Computed values

YMg2Al5 in I4/mmm
functional: DFT-r2SCAN
elastic constant (C11): 127 GPa
elastic constant (C12): 33.1 GPa
elastic constant (C13): 51.3 GPa
elastic constant (C33): 94.8 GPa
elastic constant (C44): 51.7 GPa
elastic constant (C66): 59.3 GPa